Relaxed structures from a DFT study of an ordered monolayer of the thiol C6H6S (R-SH → RS* + H*, R = phenyl, H* on a surface anion) on bare rutile TiO2(110)

They can include metastable forms, forms that only their symmetry keeps from distorting, and reference structures, such as a clean host or a free molecule. Many lattices were held, and may come from another functional. Learned potentials proposed many of the starting structures, and made any amorphous part.

A slab (12 C, 16 H, 26 O, 2 S and 12 Ti atoms), relaxed in rev-vdW-DF2 with the first 18 atoms held:
68
Lattice="4.7614 3.4867 0 -3.8299 5.23 0 0 0 36" pbc="T T F"
H -3.136 5.734 1
H -0.756 7.477 1
H -0.01 4.998 1.433
H 2.371 6.741 1.433
O -1.346 6.812 1.391
O 1.035 8.555 1.391
O -1.915 2.615 2.001
O 0.466 4.358 2.001
Ti 0 0 3.27
Ti 2.381 1.743 3.27
O 0.441 1.895 3.27
Ti -0.725 3.487 3.27
O 2.821 3.639 3.27
O -1.89 5.078 3.27
Ti 1.656 5.23 3.27
O 0.491 6.821 3.27
O -1.915 2.615 4.538
O 0.466 4.358 4.538
O -3.808 5.211 5.305
O -1.423 6.954 5.321
O 0.049 2.449 6.545
O 2.426 4.189 6.547
Ti -0.235 7.834 6.506
Ti 0.482 4.34 6.569
O -1.45 4.504 6.58
Ti -2.67 6.051 6.561
O 0.918 6.239 6.585
Ti -1.899 2.597 6.691
O 2.381 1.757 7.865
O -3.803 5.222 7.877
O -1.871 2.575 8.568
O 0.506 4.316 8.551
Ti -1.422 6.963 9.659
Ti -0.66 3.516 9.917
O -1.838 5.098 9.901
Ti -3.805 5.23 9.943
Ti 1.635 5.164 9.943
O 0.469 6.799 9.926
O 0.483 1.864 10.029
O 2.837 3.604 9.981
O 0.469 4.364 11.091
O -1.932 2.658 11.185
H 2.303 6.796 11.784
S 1.067 8.271 12.342
H 0.098 2.44 12.734
C -2.609 5.883 13.203
C 0.945 2.028 13.284
H -1.319 4.277 13.881
C -1.527 5.349 13.928
C 1.731 2.853 14.091
H 1.517 3.926 14.134
C -0.753 6.179 14.737
C 2.79 2.313 14.827
H 0.078 5.757 15.306
H 3.401 2.956 15.465
H -0.217 1.985 15.738
S -1.49 2.152 16.175
C -1.201 3.624 17.115
H 1.463 7.652 17.057
H 0.943 3.366 17.325
C -2.304 4.435 17.423
C 0.076 3.988 17.566
C -2.129 5.595 18.178
C 0.242 5.157 18.31
H 0.834 0.989 18.408
H 1.243 5.436 18.65
C -0.856 5.965 18.621
H -0.718 6.878 19.204

A slab (12 C, 16 H, 26 O, 2 S and 12 Ti atoms), relaxed in rev-vdW-DF2 with the first 18 atoms held:
68
Lattice="-6.2106 3.4867 0 -4.7614 -3.4867 0 0 0 36" pbc="T T F"
H -10.278 0.504 1
H -7.898 2.247 1
H -7.152 -0.232 1.433
H -4.771 1.511 1.433
O -8.488 1.582 1.391
O -6.107 3.325 1.391
O -6.676 -0.872 2.001
O -4.296 0.872 2.001
Ti -2.381 -1.743 3.27
O -4.321 -1.591 3.27
O -9.032 -0.152 3.27
Ti -5.486 0 3.27
Ti 0 0 3.27
O -1.94 0.152 3.27
O -6.651 1.591 3.27
Ti -3.105 1.743 3.27
O -6.676 -0.872 4.538
O -4.296 0.872 4.538
O -10.955 -0.007 5.303
O -8.577 1.737 5.319
Ti -7.38 2.608 6.497
O -4.713 -1.029 6.564
O -8.605 -0.725 6.567
O -2.344 0.708 6.571
Ti -9.817 0.824 6.566
Ti -4.273 0.853 6.571
O -6.22 1.023 6.559
Ti -6.67 -0.865 6.689
O -10.953 -0.002 7.874
O -8.561 1.725 7.859
O -6.657 -0.847 8.568
O -4.305 0.875 8.56
Ti -8.573 1.732 9.652
O -8.986 -0.127 9.936
Ti -5.42 0.046 9.941
Ti -0.008 0 9.945
O -1.948 0.119 9.895
Ti -3.146 1.729 9.927
O -4.263 -1.591 9.958
O -6.672 1.595 10.04
O -4.267 0.873 11.098
O -6.62 -0.941 11.191
H -6.126 -1.59 11.799
S -4.786 -3.095 12.327
H -2.788 0.188 13.202
C -7.104 2.617 13.208
H -5.362 1.349 13.373
C -2.238 -0.684 13.571
C -6.405 1.488 13.67
C -2.858 -1.604 14.419
C -7.043 0.568 14.506
H -3.901 -1.456 14.711
H -6.496 -0.31 14.866
C -8.369 0.771 14.897
H -8.856 0.063 15.572
H -1.548 0.102 15.817
H -3.84 0.467 16.194
S -5.718 -2.541 16.698
C -3.721 1.192 17.002
H -5.843 1.456 17.264
C -7.2 -1.912 17.426
C -4.848 1.745 17.612
C -7.063 -0.982 18.466
C -9.473 -0.813 18.648
H -6.066 -0.679 18.797
C -8.196 -0.437 19.069
H -5.599 3.112 19.107
H -8.075 0.292 19.874

A slab (12 C, 16 H, 26 O, 2 S and 12 Ti atoms), relaxed in rev-vdW-DF2 with the first 18 atoms held:
68
Lattice="4.7614 3.4867 0 -3.8299 5.23 0 0 0 36" pbc="T T F"
H -3.136 5.734 1
H -0.756 7.477 1
H -0.01 4.998 1.433
H 2.371 6.741 1.433
O -1.346 6.812 1.391
O 1.035 8.555 1.391
O -1.915 2.615 2.001
O 0.466 4.358 2.001
Ti 0 0 3.27
Ti 2.381 1.743 3.27
O 0.441 1.895 3.27
Ti -0.725 3.487 3.27
O 2.821 3.639 3.27
O -1.89 5.078 3.27
Ti 1.656 5.23 3.27
O 0.491 6.821 3.27
O -1.915 2.615 4.538
O 0.466 4.358 4.538
O -3.806 5.217 5.33
O -1.432 6.969 5.33
Ti -1.907 2.613 6.519
Ti 0.485 4.341 6.521
O 0.03 2.443 6.563
O 2.433 4.202 6.563
O -1.452 4.513 6.576
Ti -2.617 6.096 6.559
O 0.907 6.241 6.576
Ti -0.236 7.839 6.557
O 2.386 1.757 7.909
O -3.801 5.21 7.909
O -1.932 2.64 8.556
O 0.508 4.303 8.556
Ti 2.358 1.81 9.817
Ti -0.712 3.468 9.793
Ti -3.754 5.161 9.816
Ti 1.663 5.219 9.793
O 0.44 1.889 9.935
O 2.848 3.654 9.935
O -1.847 5.072 9.93
O 0.505 6.795 9.93
O 0.42 4.403 11.154
O 2.893 6.022 11.154
H -0.037 5.024 11.785
H 3.346 5.399 11.787
S -0.075 0.191 12.403
S -1.274 6.819 12.404
H 1.506 4.279 12.944
H -1.661 3.607 12.951
C 2.03 2.41 13.874
C 1.574 3.736 13.882
C -2.159 3.838 13.887
C -3.285 4.675 13.875
C 2.175 1.737 15.098
H -0.8 2.677 15.068
C -1.667 3.336 15.086
H 3.86 3.962 15.109
C 1.242 4.36 15.079
H 0.875 5.386 15.056
H -1.256 5.953 15.114
C 0.876 8.505 15.097
C 1.842 2.373 16.298
C -2.271 3.674 16.303
C 1.379 3.686 16.297
C 1.379 7.998 16.299
H 1.967 1.827 17.237
H -1.874 3.277 17.241
H 1.119 4.187 17.233
H 0.893 8.284 17.236

A slab (12 C, 18 H, 39 O, 2 S and 18 Ti atoms), relaxed in rev-vdW-DF2 with the first 27 atoms held:
89
Lattice="-8.5913 1.7433 0 1.4492 -6.9734 0 0 0 36" pbc="T T F"
H -6.449 -4.726 1
H -4.068 -2.983 1
H -1.687 -1.239 1
H -3.322 -5.462 1.433
H -0.941 -3.719 1.433
O -4.658 -3.648 1.391
O -2.277 -1.905 1.391
H -7.152 -0.232 1.433
O -8.488 1.582 1.391
O -0.466 -4.358 2.001
O -6.676 -0.872 2.001
O -4.296 0.872 2.001
O -5.202 -5.382 3.27
Ti -1.656 -5.23 3.27
O -2.821 -3.639 3.27
Ti -4.761 -3.487 3.27
Ti 0.725 -3.487 3.27
O -6.701 -3.335 3.27
O -0.441 -1.895 3.27
Ti -2.381 -1.743 3.27
O -4.321 -1.591 3.27
Ti -5.486 0 3.27
Ti 0 0 3.27
O -1.94 0.152 3.27
O -0.466 -4.358 4.538
O -6.676 -0.872 4.538
O -4.296 0.872 4.538
O -4.72 -3.476 5.317
O -2.377 -1.768 5.327
O -8.576 1.73 5.301
Ti -5.917 -4.338 6.428
O -0.891 -6.273 6.546
Ti -1.208 -0.915 6.514
O -2.401 -4.213 6.578
O -7.092 -2.778 6.554
Ti -3.522 -2.604 6.649
O -0.013 -2.465 6.564
O -4.719 -1.036 6.571
Ti -6.662 -0.868 6.62
Ti -4.284 0.865 6.616
O -6.222 1.026 6.551
Ti -0.448 -4.377 6.673
O -7.121 -5.231 7.827
O -4.752 -3.512 7.9
O -2.357 -1.739 7.904
O -0.459 -4.395 8.546
O -6.653 -0.858 8.54
O -2.833 -6.1 8.561
Ti -8.574 1.74 9.608
Ti -4.761 -3.488 9.775
Ti -1.722 -5.268 9.917
O -6.716 -3.364 9.872
O -0.399 -1.869 9.881
Ti -7.791 -1.707 9.883
O -5.238 -5.369 10.019
O -2.838 -3.632 9.996
Ti -2.35 -1.715 9.974
O -4.304 -1.624 9.963
Ti -5.476 -0.003 10.025
O -1.876 0.147 10.028
O -6.667 -0.923 11.094
O -4.262 0.861 11.109
O -0.467 -4.311 11.159
H -0.919 -3.681 11.804
S -2.188 -2.131 12.39
H -0.547 -6.152 12.529
S -5.359 -3.291 12.548
H -4.414 -2.312 12.722
H -7 0.818 12.663
C -0.076 -6.593 13.405
C -1.447 -1.013 13.537
C -6.322 1.146 13.453
C -4.572 -4.475 13.617
H -5.985 -0.859 14.15
H 0.376 -4.686 14.286
C -5.744 0.198 14.298
C 0.43 -5.771 14.412
C -3.721 -4.065 14.655
C -0.867 -1.568 14.694
H -3.509 -3.005 14.809
H -0.809 -2.655 14.799
C -4.865 0.593 15.307
C -3.139 -5.022 15.486
C 1.004 -6.319 15.56
C -0.373 -0.736 15.696
H -4.396 -0.152 15.955
H -2.461 -4.699 16.281
H -7.186 -3.926 16.341
H 0.087 -1.177 16.583

A slab (12 C, 18 H, 39 O, 2 S and 18 Ti atoms), relaxed in rev-vdW-DF2 with the first 27 atoms held:
89
Lattice="7.142 5.2301 0 -3.8299 5.23 0 0 0 36" pbc="T T F"
H -3.136 5.734 1
H -0.756 7.477 1
H 1.625 9.221 1
H -0.01 4.998 1.433
H 2.371 6.741 1.433
O -1.346 6.812 1.391
H 4.751 8.485 1.433
O 1.035 8.555 1.391
O 3.415 10.299 1.391
O -1.915 2.615 2.001
O 0.466 4.358 2.001
O 2.846 6.102 2.001
Ti 0 0 3.27
Ti 2.381 1.743 3.27
O 0.441 1.895 3.27
Ti -0.725 3.487 3.27
Ti 4.761 3.487 3.27
O 2.821 3.639 3.27
O -1.89 5.078 3.27
Ti 1.656 5.23 3.27
O 5.202 5.382 3.27
O 0.491 6.821 3.27
Ti 4.037 6.973 3.27
O 2.871 8.565 3.27
O -1.915 2.615 4.538
O 0.466 4.358 4.538
O 2.846 6.102 4.538
O -3.795 5.241 5.313
O -1.451 6.958 5.316
O 0.945 8.715 5.298
O 0.917 6.246 6.548
Ti -0.287 7.805 6.471
O 3.299 7.992 6.541
Ti 2.183 9.623 6.47
O 0.032 2.456 6.568
Ti -1.908 2.616 6.591
O 2.422 4.203 6.559
Ti 0.481 4.349 6.594
O -1.459 4.507 6.556
O 4.8 5.946 6.561
Ti 2.855 6.101 6.597
Ti -2.622 6.096 6.721
O 0.968 8.692 7.824
O -1.422 6.977 7.896
O 3.323 10.433 7.895
O 0.458 4.359 8.549
O 2.847 6.124 8.539
O -1.927 2.656 8.556
Ti 4.753 3.487 9.597
Ti -0.683 3.452 9.772
O 0.451 1.881 9.915
O 2.868 3.641 9.864
Ti 1.707 5.293 9.931
O 5.18 5.349 9.853
O 0.529 6.826 9.907
Ti 4.02 6.904 9.923
O -1.841 5.092 10.026
Ti -1.428 6.957 9.972
O 2.848 8.563 10.019
Ti 3.334 10.389 9.972
O 2.884 6.062 11.088
O -1.876 2.576 11.155
O 0.525 4.29 11.154
H -1.391 1.919 11.771
H 1.07 3.679 11.765
S -0.232 0.386 12.322
S 2.619 2.464 12.336
H 3.294 7.963 12.677
H -0.643 4.877 12.926
C 6.005 4.471 13.308
C 2.528 8.343 13.352
C -1.598 6.65 13.702
C -1.191 5.308 13.765
C 5.031 4.965 14.193
H 4.756 6.023 14.16
H 2.188 6.434 14.286
C 1.92 7.495 14.277
H 1.214 3.027 14.732
C 1.52 1.978 14.778
H -1.222 3.48 14.904
C -1.521 4.532 14.877
C 4.441 4.111 15.124
C 0.975 7.992 15.177
H 3.688 4.503 15.812
C 1.194 1.194 15.883
C -2.249 5.081 15.936
H 0.5 7.325 15.9
H 0.624 1.634 16.706
H -2.524 4.463 16.794

A slab (12 C, 18 H, 39 O, 2 S and 18 Ti atoms), relaxed in rev-vdW-DF2 with the first 27 atoms held:
89
Lattice="-8.5913 1.7433 0 1.4492 -6.9734 0 0 0 36" pbc="T T F"
H -6.449 -4.726 1
H -4.068 -2.983 1
H -1.687 -1.239 1
H -3.322 -5.462 1.433
H -0.941 -3.719 1.433
O -4.658 -3.648 1.391
O -2.277 -1.905 1.391
H -7.152 -0.232 1.433
O -8.488 1.582 1.391
O -0.466 -4.358 2.001
O -6.676 -0.872 2.001
O -4.296 0.872 2.001
O -5.202 -5.382 3.27
Ti -1.656 -5.23 3.27
O -2.821 -3.639 3.27
Ti -4.761 -3.487 3.27
Ti 0.725 -3.487 3.27
O -6.701 -3.335 3.27
O -0.441 -1.895 3.27
Ti -2.381 -1.743 3.27
O -4.321 -1.591 3.27
Ti -5.486 0 3.27
Ti 0 0 3.27
O -1.94 0.152 3.27
O -0.466 -4.358 4.538
O -6.676 -0.872 4.538
O -4.296 0.872 4.538
O -4.718 -3.48 5.314
O -2.377 -1.771 5.316
O -8.574 1.738 5.295
O -0.892 -6.263 6.545
Ti -5.897 -4.316 6.467
O -7.102 -2.773 6.546
Ti -1.211 -0.919 6.469
O -6.219 1.019 6.545
Ti -0.46 -4.38 6.594
O -2.395 -4.22 6.581
O -0.007 -2.469 6.554
O -4.723 -1.03 6.561
Ti -6.663 -0.862 6.577
Ti -4.286 0.859 6.622
Ti -3.553 -2.622 6.716
O -8.556 1.725 7.817
O -4.767 -3.498 7.893
O -2.354 -1.731 7.892
O -0.46 -4.38 8.531
O -6.635 -0.85 8.544
O -4.3 0.849 8.573
Ti -0.008 -0.017 9.594
Ti -7.823 -1.763 9.709
O -6.732 -3.367 9.829
O -0.392 -1.896 9.831
O -2.801 -3.647 9.911
O -1.888 0.169 9.897
O -5.238 -5.395 10.037
Ti -1.657 -5.283 9.957
Ti -4.758 -3.538 9.96
Ti -2.358 -1.781 9.96
O -4.266 -1.604 10.026
Ti -5.417 0.035 9.97
O -2.823 -6.096 11.12
O -0.435 -4.323 11.142
O -6.67 -0.95 11.139
H -0.817 -3.606 11.762
H -6.224 -1.63 11.753
S -4.978 -3.139 12.313
S -1.513 -1.766 12.293
H -5.92 1.048 12.989
C -5.851 -4.293 13.317
H -3.289 0.248 13.373
C -5.34 -5.578 13.551
C -2.578 -1.766 13.7
H -7.363 -2.839 13.859
C -6.963 -3.839 14.049
C -3.315 -0.621 14.036
H -2.031 -3.777 14.284
C -7.379 0.584 14.522
C -2.604 -2.884 14.55
H -6.979 -0.419 14.696
C 1.065 -6.392 15.032
C -4.08 -0.605 15.202
C 0.134 -0.694 15.277
H -4.656 0.289 15.454
H 0.209 -6.031 15.606
C -3.38 -2.863 15.709
C -4.121 -1.724 16.039
H -0.32 -1.33 16.04
H -3.413 -3.745 16.353
H -4.731 -1.711 16.945

A slab (12 C, 18 H, 39 O, 2 S and 18 Ti atoms), relaxed in rev-vdW-DF2 with the first 27 atoms held:
89
Lattice="-8.5913 1.7433 0 1.4492 -6.9734 0 0 0 36" pbc="T T F"
H -6.449 -4.726 1
H -4.068 -2.983 1
H -1.687 -1.239 1
H -3.322 -5.462 1.433
H -0.941 -3.719 1.433
O -4.658 -3.648 1.391
O -2.277 -1.905 1.391
H -7.152 -0.232 1.433
O -8.488 1.582 1.391
O -0.466 -4.358 2.001
O -6.676 -0.872 2.001
O -4.296 0.872 2.001
O -5.202 -5.382 3.27
Ti -1.656 -5.23 3.27
O -2.821 -3.639 3.27
Ti -4.761 -3.487 3.27
Ti 0.725 -3.487 3.27
O -6.701 -3.335 3.27
O -0.441 -1.895 3.27
Ti -2.381 -1.743 3.27
O -4.321 -1.591 3.27
Ti -5.486 0 3.27
Ti 0 0 3.27
O -1.94 0.152 3.27
O -0.466 -4.358 4.538
O -6.676 -0.872 4.538
O -4.296 0.872 4.538
O -7.103 -5.229 5.311
O -4.748 -3.498 5.326
O -2.376 -1.763 5.306
Ti -1.161 -0.884 6.409
O -0.886 -6.271 6.55
Ti -0.454 -4.374 6.631
Ti -5.9 -4.329 6.601
O -2.392 -4.209 6.568
O -7.105 -2.787 6.57
Ti -3.6 -2.655 6.565
O -0.021 -2.469 6.559
O -4.71 -1.031 6.566
Ti -4.278 0.858 6.621
O -6.223 1.024 6.577
Ti -6.669 -0.869 6.685
O -4.743 -3.489 7.888
O -2.345 -1.748 7.854
O -0.005 -0.023 7.872
O -2.814 -6.103 8.56
O -0.458 -4.373 8.564
O -6.674 -0.867 8.552
Ti -2.358 -1.758 9.643
Ti -8.576 1.732 9.69
O -5.21 -5.395 9.946
Ti 0.667 -3.539 9.92
O -6.698 -3.379 9.915
O -4.259 -1.596 9.936
Ti -5.398 0.048 9.899
O -2.798 -3.598 10.024
Ti -4.748 -3.492 10.011
O -0.428 -1.891 9.975
O -1.903 0.099 10.01
Ti -1.63 -5.25 10.059
O -0.431 -4.355 11.125
O -4.303 0.852 11.12
O -6.608 -0.941 11.166
H -6.102 -1.579 11.761
H -7.348 0.908 12.164
S -4.961 -3.271 12.405
C -8.117 1.511 12.647
C -6.438 -4.105 12.927
H -0.842 -1.918 12.878
C -0.696 -0.855 13.1
C -7.379 -3.396 13.69
H -2.812 -5.695 13.76
C -1.636 -0.142 13.845
H -7.212 -2.341 13.918
H -5.529 -0.815 14.016
H -2.392 -3.362 14.115
C 0.059 -5.773 14.15
H -2.55 -0.625 14.2
C -3.556 -5.777 14.555
C -5.743 0.02 14.69
H -0.656 -5.207 14.754
C -3.79 -4.706 15.429
S -2.83 -3.219 15.387
C -6.726 -0.095 15.675
H -7.303 -1.017 15.782
C -4.791 -4.81 16.405
C -6.979 0.986 16.523
H -4.996 -3.964 17.066
H -7.762 0.915 17.281

A slab (6 C, 10 H, 26 O, 1 S and 12 Ti atoms), relaxed in rev-vdW-DF2 with the first 18 atoms held:
55
Lattice="-6.2106 3.4867 0 -4.7614 -3.4867 0 0 0 36" pbc="T T F"
H -10.278 0.504 1
H -7.898 2.247 1
H -7.152 -0.232 1.433
H -4.771 1.511 1.433
O -8.488 1.582 1.391
O -6.107 3.325 1.391
O -6.676 -0.872 2.001
O -4.296 0.872 2.001
Ti -2.381 -1.743 3.27
O -4.321 -1.591 3.27
O -9.032 -0.152 3.27
Ti -5.486 0 3.27
Ti 0 0 3.27
O -1.94 0.152 3.27
O -6.651 1.591 3.27
Ti -3.105 1.743 3.27
O -6.676 -0.872 4.538
O -4.296 0.872 4.538
O -8.578 1.741 5.319
O -6.199 3.48 5.305
Ti -7.388 2.605 6.497
O -4.715 -1.026 6.57
O -8.608 -0.722 6.554
O -2.345 0.708 6.57
Ti -9.825 0.823 6.568
Ti -4.271 0.859 6.571
O -6.222 1.025 6.562
Ti -6.671 -0.861 6.686
O -10.951 0.003 7.879
O -8.564 1.721 7.861
O -6.688 -0.854 8.563
O -4.287 0.899 8.556
Ti -8.56 1.744 9.654
Ti -4.735 -3.462 9.943
O -4.268 -1.575 9.901
Ti -5.436 0.048 9.933
O -1.94 0.118 9.94
Ti -3.147 1.711 9.929
O -9.011 -0.112 10.039
O -6.67 1.58 9.958
O -4.28 0.867 11.094
O -6.606 -0.938 11.181
H -6.131 -1.628 11.775
S -0.362 0.2 12.337
H -8.845 -1.089 13.052
C -3.7 -2.701 13.21
H -4.518 -0.718 13.536
C -8.839 -0.083 13.478
C -3.696 -1.405 13.757
C -7.79 0.339 14.294
H -6.96 -0.343 14.496
C -2.645 -0.999 14.579
C -7.798 1.618 14.854
H -2.649 0.011 14.996
H -6.973 1.944 15.492

A slab (6 C, 10 H, 26 O, 1 S and 12 Ti atoms), relaxed in rev-vdW-DF2 with the first 18 atoms held:
55
Lattice="4.7614 3.4867 0 -3.8299 5.23 0 0 0 36" pbc="T T F"
H -3.136 5.734 1
H -0.756 7.477 1
H -0.01 4.998 1.433
H 2.371 6.741 1.433
O -1.346 6.812 1.391
O 1.035 8.555 1.391
O -1.915 2.615 2.001
O 0.466 4.358 2.001
Ti 0 0 3.27
Ti 2.381 1.743 3.27
O 0.441 1.895 3.27
Ti -0.725 3.487 3.27
O 2.821 3.639 3.27
O -1.89 5.078 3.27
Ti 1.656 5.23 3.27
O 0.491 6.821 3.27
O -1.915 2.615 4.538
O 0.466 4.358 4.538
O -3.806 5.209 5.321
O -1.426 6.955 5.307
O 0.046 2.447 6.546
O 2.431 4.193 6.546
Ti -2.615 6.083 6.501
Ti -1.892 2.595 6.566
O -1.462 4.497 6.582
O 0.931 6.249 6.583
Ti -0.291 7.789 6.568
Ti 0.487 4.342 6.692
O 0.002 0.019 7.866
O -1.426 6.965 7.879
O -1.868 2.574 8.552
O 0.509 4.318 8.568
Ti -3.81 5.218 9.66
Ti -0.752 3.448 9.914
O -1.906 5.05 9.899
Ti 1.746 5.245 9.945
O 0.538 6.851 9.93
Ti -1.435 6.961 9.948
O 0.479 1.862 10.03
O 2.869 3.629 9.985
O -1.902 2.632 11.092
O 0.447 4.402 11.184
H -0.019 5.099 11.781
S -1.043 6.718 12.348
H 0.054 2.423 12.702
C -2.426 6.047 13.221
C 0.179 1.503 13.274
H -1.309 4.335 13.946
C -2.261 4.872 13.978
C 3.899 4.506 14.066
H 2.943 5.036 14.073
C 4.072 3.348 14.828
C 1.459 7.894 14.781
H 3.254 2.97 15.445
H 1.598 6.982 15.367

A slab (6 C, 10 H, 26 O, 1 S and 12 Ti atoms), relaxed in rev-vdW-DF2 with the first 18 atoms held:
55
Lattice="-6.2106 3.4867 0 -4.7614 -3.4867 0 0 0 36" pbc="T T F"
H -10.278 0.504 1
H -7.898 2.247 1
H -7.152 -0.232 1.433
H -4.771 1.511 1.433
O -8.488 1.582 1.391
O -6.107 3.325 1.391
O -6.676 -0.872 2.001
O -4.296 0.872 2.001
Ti -2.381 -1.743 3.27
O -4.321 -1.591 3.27
O -9.032 -0.152 3.27
Ti -5.486 0 3.27
Ti 0 0 3.27
O -1.94 0.152 3.27
O -6.651 1.591 3.27
Ti -3.105 1.743 3.27
O -6.676 -0.872 4.538
O -4.296 0.872 4.538
O -10.958 -0.005 5.304
O -8.578 1.742 5.322
Ti -9.8 0.84 6.541
Ti -7.367 2.623 6.523
O -4.717 -1.026 6.571
O -8.609 -0.722 6.555
O -2.347 0.707 6.568
Ti -4.276 0.859 6.575
O -6.223 1.024 6.561
Ti -6.671 -0.865 6.687
O -10.956 0 7.876
O -8.565 1.72 7.862
O -6.69 -0.858 8.564
O -4.29 0.896 8.556
Ti -8.566 1.737 9.657
Ti -4.74 -3.469 9.935
O -4.271 -1.579 9.9
Ti -5.438 0.045 9.935
O -1.944 0.114 9.941
Ti -3.147 1.707 9.931
O -9.013 -0.116 10.037
O -6.674 1.576 9.959
O -4.284 0.866 11.096
O -6.607 -0.946 11.182
H -6.131 -1.641 11.771
S -0.357 0.196 12.335
H -8.811 -1.044 13.038
C -3.704 -2.678 13.202
H -4.562 -0.713 13.533
C -8.826 -0.04 13.467
C -3.726 -1.384 13.751
C -7.786 0.401 14.287
H -6.942 -0.265 14.487
C -2.686 -0.96 14.577
C -7.822 1.677 14.852
H -2.711 0.048 14.998
H -7.004 2.018 15.492
